zinc-blende GaSb (F-43m), +2% biaxial strain in the (001) plane by PBEsol → θD^el 253.3 K [measured: unstrained GaSb (F-43m): Debye temperature 266 K (referred to 0 K)]